DFT results

Nb [Im-3m, #229], antimony replacing niobium at the pure edge (1/2)⟨111⟩ dislocation, Burgers vector b = 1/2⟨111⟩, ξ = ⟨112⟩, glide on (110), linear defect density of 1 per 8.0 Å
functional: DFT (PBEsol)
Sb nearest-neighbour distance at the dislocation core: 2.82 Å
Loewdin partial charge of the antimony atom at the dislocation core: -0.08 e
core-centre distance of the minimum-energy site: 1.9 Å
excess Voronoi volume of the lowest-energy site, evaluated in the undecorated dislocation core: 12.2 %